According to Boltzmann equation in r2SCAN, Hf₆ON (space group R-3, #148) (remark: without scattering by electrons; metallic, and in good metals electrons carry most of the heat; the lattice part leaves out scattering by electrons, so may be too high) has a κL,max/κL,min at room temperature (r2SCAN, BTE) of 1.17, a lowest directional κL at room temperature (r2SCAN, phonon BTE) of 13.11 W/m-K and a κl,avg at room temperature (r²SCAN) of 13.84 W/m-K.
At the Boltzmann equation in r2SCAN level, Y2MnS4 (space group Cmc21) (remark: without scattering by spins) shows a κL,max/κL,min at room temperature (r2SCAN, BTE) of 1.71, a lowest directional κL at room temperature (r2SCAN, phonon BTE) of 1.60 W/m-K and a κl,avg at room temperature (r²SCAN) of 2.06 W/m-K.
At the Boltzmann equation in r2SCAN+rVV10 level, the tin selenide Sn₃Se₄ (space group R-3m, #166) (remark: without scattering by electrons; metallic, and in good metals electrons carry most of the heat; the lattice part leaves out scattering by electrons, so may be too high) shows a κL,max/κL,min at room temperature (r2SCAN, BTE) of 5.92 and a κ_lat along the lowest-conductivity axis (T = 300 K, r2SCAN+rVV10) of 0.408 W/m-K.
According to Boltzmann equation in r2SCAN, Cd5SeS4 (space group R3m) has a κL,max/κL,min at room temperature (r2SCAN, BTE) of 1.16, a lowest directional κL at room temperature (r2SCAN, phonon BTE) of 7.33 W/m-K, a r2SCAN average phonon linewidth-to-frequency ratio at room temperature of 1.3 % and an average lattice thermal conductivity at room temperature from the Boltzmann transport equation with r2SCAN of 8.10 W/m-K.
At the Boltzmann equation in r2SCAN+rVV10 level, Hf6PtC4 (space group Cmcm) (remark: without scattering by electrons; metallic, and in good metals electrons carry most of the heat; the lattice part leaves out scattering by electrons, so may be too high) shows a κL,max/κL,min at room temperature (r2SCAN, BTE) of 2.45, a lowest directional κL at room temperature (r2SCAN, phonon BTE) of 9.02 W/m-K, an average lattice thermal conductivity at room temperature from the Boltzmann transport equation with r2SCAN of 14.88 W/m-K and an average lattice thermal conductivity at room temperature for a grain size of 20 nm (r2SCAN+rVV10) of 4.38 W/m-K.
According to Boltzmann equation in r2SCAN, ScMg₂SbO₆ (space group R3, #146) has a κL,max/κL,min at room temperature (r2SCAN, BTE) of 1.03, a lowest directional κL at room temperature (r2SCAN, phonon BTE) of 11.76 W/m-K, a r2SCAN average phonon linewidth-to-frequency ratio at room temperature of 1.1 % and an average lattice thermal conductivity at room temperature from the Boltzmann transport equation with r2SCAN of 11.99 W/m-K.
According to Boltzmann equation in r2SCAN, the yttrium ruthenium oxide Y₃RuO₇ (space group C222₁, #20) (remark: without scattering by spins) has a κL,max/κL,min at room temperature (r2SCAN, BTE) of 1.65, a minimum over directions of the r2SCAN lattice thermal conductivity (LTC) at room temperature of 1.87 W/m-K and an average lattice thermal conductivity at room temperature from the Boltzmann transport equation with r2SCAN of 2.29 W/m-K.
At the Boltzmann equation in r2SCAN+rVV10 level, the magnesium mercury selenide Mg₂HgSe₃ (space group Cc, #9) shows a κL,max/κL,min at room temperature (r2SCAN, BTE) of 1.30, a lowest directional κL at room temperature (r2SCAN, phonon BTE) of 0.99 W/m-K, an average phonon broadening relative to mode frequency at room temperature from the BTE with the r2SCAN functional of 3.04 % and an average lattice thermal conductivity at room temperature from the Boltzmann transport equation with r2SCAN of 1.13 W/m-K.
At the Boltzmann equation in r2SCAN level, the cerium hafnium oxide Ce₅Hf₂O₁₂ (space group C2/m, #12) (remark: without scattering by electrons or spins) shows a κL,max/κL,min at room temperature (r2SCAN, BTE) of 1.39, a lowest directional κL at room temperature (r2SCAN, phonon BTE) of 4.13 W/m-K and a κl,avg at room temperature (r²SCAN) of 4.69 W/m-K.
According to Boltzmann equation in r2SCAN, the nickel platinum fluoride NiPtF₆ (space group R-3, #148) (remark: without scattering by spins) has a κL,max/κL,min at room temperature (r2SCAN, BTE) of 1.39, a lowest directional κL at room temperature (r2SCAN, phonon BTE) of 10.66 W/m-K and a κl,avg at room temperature (r²SCAN) of 12.06 W/m-K.
At the Boltzmann equation in r2SCAN level, jimboite (manganese orthoborate) (remark: without scattering by spins) shows a κL,max/κL,min at room temperature (r2SCAN, BTE) of 1.12, a lowest directional κL at room temperature (r2SCAN, phonon BTE) of 3.48 W/m-K and a κl,avg at room temperature (r²SCAN) of 3.74 W/m-K.
According to Boltzmann equation in r2SCAN, the barium manganese phosphide BaMn₂P₂ (space group I4/mmm, #139) (remark: without scattering by spins) has a κL,max/κL,min at room temperature (r2SCAN, BTE) of 1.96, a lowest directional κL at room temperature (r2SCAN, phonon BTE) of 3.47 W/m-K and a κl,avg at room temperature (r²SCAN) of 5.7 W/m-K.
According to Boltzmann equation in r2SCAN+rVV10, ordered Mg₀.₈Cd₀.₂Te (space group P3m1, #156) has a κL,max/κL,min at room temperature (r2SCAN, BTE) of 1.68, a lowest directional κL at room temperature (r2SCAN, phonon BTE) of 3.95 W/m-K, an average phonon broadening relative to mode frequency at room temperature from the BTE with the r2SCAN functional of 1.20 % and an isotropically averaged lattice contribution to the thermal conductivity at room temperature (vdW-corrected r2SCAN) of 5.74 W/m-K.
At the Boltzmann equation in r2SCAN level, the neodymium molybdenum oxide NdMoO₄ (space group C2/c, #15) (remark: without scattering by spins) shows a κL,max/κL,min at room temperature (r2SCAN, BTE) of 1.34, a lowest directional κL at room temperature (r2SCAN, phonon BTE) of 2.90 W/m-K and a κl,avg at room temperature (r²SCAN) of 3.34 W/m-K.
According to Boltzmann equation in r2SCAN, the tungsten nitride W₅N₆ (space group P6₃/mcm, #193) (remark: without scattering by electrons; metallic, and in good metals electrons carry most of the heat; the lattice part leaves out scattering by electrons, so may be too high) has a κL,max/κL,min at room temperature (r2SCAN, BTE) of 1.32, a lowest directional κL at room temperature (r2SCAN, phonon BTE) of 44.73 W/m-K, an average lattice thermal conductivity at room temperature from the Boltzmann transport equation with r2SCAN of 54.40 W/m-K and a r2SCAN orientationally averaged lattice thermal conductivity κ_lat for 20 nm grains at room temperature of 9.88 W/m-K.
According to Boltzmann equation in r2SCAN+rVV10, the bismuth telluride Bi₄Te (space group P-3m1, #164) (remark: without scattering by electrons; metallic, and in good metals electrons carry most of the heat; the lattice part leaves out scattering by electrons, so may be too high) has a κL,max/κL,min at room temperature (r2SCAN, BTE) of 2.89, a κ_lat along the lowest-conductivity axis (T = 300 K, r2SCAN+rVV10) of 0.725 W/m-K and an average lattice thermal conductivity at room temperature from the Boltzmann transport equation with r2SCAN of 1.64 W/m-K.
At the Boltzmann equation in r2SCAN level, LuMn2O5 (space group Pbam) (remark: without scattering by spins) shows a κL,max/κL,min at room temperature (r2SCAN, BTE) of 1.67, a lowest directional κL at room temperature (r2SCAN, phonon BTE) of 5.80 W/m-K and a κl,avg at room temperature (r²SCAN) of 7.78 W/m-K.
According to Boltzmann equation in r2SCAN, CuInSiTe4 (space group I-4) has a κL,max/κL,min at room temperature (r2SCAN, BTE) of 1.48, a lowest directional κL at room temperature (r2SCAN, phonon BTE) of 3.60 W/m-K, a r2SCAN average phonon linewidth-to-frequency ratio at room temperature of 1.2 % and an average lattice thermal conductivity at room temperature from the Boltzmann transport equation with r2SCAN of 4.18 W/m-K.
According to Boltzmann equation in r2SCAN+rVV10, the copper tin arsenide CuSn₂As₃ (space group Cc, #9) (remark: without scattering by electrons; metallic, and in good metals electrons carry most of the heat; the lattice part leaves out scattering by electrons, so may be too high) has a κL,max/κL,min at room temperature (r2SCAN, BTE) of 1.08, a lowest directional κL at room temperature (r2SCAN, phonon BTE) of 11.50 W/m-K and an average lattice thermal conductivity at room temperature from the Boltzmann transport equation with r2SCAN of 11.98 W/m-K.
At the Boltzmann equation in r2SCAN level, the calcium zinc oxide CaZn₇O₈ (space group P3m1, #156) shows a κL,max/κL,min at room temperature (r2SCAN, BTE) of 1.12, a lowest directional κL at room temperature (r2SCAN, phonon BTE) of 12.16 W/m-K, an average phonon broadening relative to mode frequency at room temperature from the BTE with the r2SCAN functional of 1.46 %, an average lattice thermal conductivity at room temperature from the Boltzmann transport equation with r2SCAN of 12.65 W/m-K and a r2SCAN orientationally averaged lattice thermal conductivity κ_lat for 20 nm grains at room temperature of 4.88 W/m-K.
According to Boltzmann equation in r2SCAN, the gadolinium silver telluride GdAgTe₂ (space group P-42₁m, #113) (remark: without scattering by spins) has a κL,max/κL,min at room temperature (r2SCAN, BTE) of 1.02, a lowest directional κL at room temperature (r2SCAN, phonon BTE) of 0.97 W/m-K, an average lattice thermal conductivity at room temperature from the Boltzmann transport equation with r2SCAN of 0.98 W/m-K and a r2SCAN orientationally averaged lattice thermal conductivity κ_lat for 50 nm grains at room temperature of 0.6 W/m-K.
At the Boltzmann equation in r2SCAN level, the calcium gadolinium oxide CaGd₄O₇ (space group P-1, #2) (remark: without scattering by spins) shows a κL,max/κL,min at room temperature (r2SCAN, BTE) of 1.44, a minimum over directions of the r2SCAN lattice thermal conductivity (LTC) at room temperature of 2.25 W/m-K and an average lattice thermal conductivity at room temperature from the Boltzmann transport equation with r2SCAN of 2.70 W/m-K.
According to Boltzmann equation in r2SCAN+rVV10, the zinc manganese sulfide Zn₃MnS₄ (space group P3m1, #156) (remark: without scattering by spins) has a κL,max/κL,min at room temperature (r2SCAN, BTE) of 1.25, a lowest directional κL at room temperature (r2SCAN, phonon BTE) of 16.64 W/m-K and an isotropically averaged lattice contribution to the thermal conductivity at room temperature (vdW-corrected r2SCAN) of 19.43 W/m-K.
At the Boltzmann equation in r2SCAN level, the barium strontium cobalt nitride BaSrCoN₂ (space group C2/m, #12) (remark: without scattering by spins) shows a κL,max/κL,min at room temperature (r2SCAN, BTE) of 1.73, a lowest directional κL at room temperature (r2SCAN, phonon BTE) of 2.73 W/m-K and a κl,avg at room temperature (r²SCAN) of 3.82 W/m-K.
At the Boltzmann equation in r2SCAN+rVV10 level, ordered SiTe₀.₈₇₅Se₀.₁₂₅ (space group R3m, #160) (remark: without scattering by electrons) shows a κL,max/κL,min at room temperature (r2SCAN, BTE) of 1.37, a lowest directional κL at room temperature (r2SCAN, phonon BTE) of 3.29 W/m-K and an isotropically averaged lattice contribution to the thermal conductivity at room temperature (vdW-corrected r2SCAN) of 4.1 W/m-K.
According to Boltzmann equation in r2SCAN+rVV10, InAsS₄ (space group P2/m, #10) (remark: without scattering by electrons) has a κL,max/κL,min at room temperature (r2SCAN, BTE) of 4.20, a lowest directional κL at room temperature (r2SCAN, phonon BTE) of 1.65 W/m-K and an average lattice thermal conductivity at room temperature from the Boltzmann transport equation with r2SCAN of 5.05 W/m-K.
At the Boltzmann equation in r2SCAN level, GdTiTaO6 (space group P312) (remark: without scattering by spins) shows a κL,max/κL,min at room temperature (r2SCAN, BTE) of 1.59, a minimum over directions of the r2SCAN lattice thermal conductivity (LTC) at room temperature of 2.36 W/m-K and an average lattice thermal conductivity at room temperature from the Boltzmann transport equation with r2SCAN of 3.28 W/m-K.
At the Boltzmann equation in r2SCAN level, chalcopyrite cadmium silicon arsenide (space group I-42d, #122) shows a κL,max/κL,min at room temperature (r2SCAN, BTE) of 1.11, a lowest directional κL at room temperature (r2SCAN, phonon BTE) of 7.14 W/m-K, a r2SCAN average phonon linewidth-to-frequency ratio at room temperature of 1.0 % and an average lattice thermal conductivity at room temperature from the Boltzmann transport equation with r2SCAN of 7.66 W/m-K.
According to Boltzmann equation in r2SCAN, Y6IrO12 (space group R-3) (remark: without scattering by spins) has a κL,max/κL,min at room temperature (r2SCAN, BTE) of 1.25, a lowest directional κL at room temperature (r2SCAN, phonon BTE) of 5.01 W/m-K, an average lattice thermal conductivity at room temperature from the Boltzmann transport equation with r2SCAN of 5.42 W/m-K and a r2SCAN orientationally averaged lattice thermal conductivity κ_lat for 50 nm grains at room temperature of 3 W/m-K.
At the Boltzmann equation in r2SCAN level, ordered GaSb₀.₁₂₅As₀.₈₇₅ (space group F-43m, #216) shows a κL,max/κL,min at room temperature (r2SCAN, BTE) of 1.00, a lowest directional κL at room temperature (r2SCAN, phonon BTE) of 27.86 W/m-K, an average phonon broadening relative to mode frequency at room temperature from the BTE with the r2SCAN functional of 0.50 % and an average lattice thermal conductivity at room temperature from the Boltzmann transport equation with r2SCAN of 27.86 W/m-K.
At the Boltzmann equation in r2SCAN+rVV10 level, In₃AgAs₂Te₂ (space group P-4m2, #115) (remark: without scattering by electrons) shows a κL,max/κL,min at room temperature (r2SCAN, BTE) of 2.01, a lowest directional κL at room temperature (r2SCAN, phonon BTE) of 1.30 W/m-K and an average lattice thermal conductivity at room temperature from the Boltzmann transport equation with r2SCAN of 2.17 W/m-K.
At the Boltzmann equation in r2SCAN level, the gadolinium bismuth telluride GdBiTe (space group P4/nmm, #129) (remark: without scattering by electrons or spins; metallic, and in good metals electrons carry most of the heat; the lattice part leaves out scattering by electrons, so may be too high) shows a κL,max/κL,min at room temperature (r2SCAN, BTE) of 3.52, a lowest directional κL at room temperature (r2SCAN, phonon BTE) of 1.56 W/m-K, an average lattice thermal conductivity at room temperature from the Boltzmann transport equation with r2SCAN of 4.17 W/m-K and a r2SCAN orientationally averaged lattice thermal conductivity κ_lat for 50 nm grains at room temperature of 3 W/m-K.